* gamma-YPS (space group P21/c, #14): HSE06@PBE theoretical Eg^dir 6.884 eV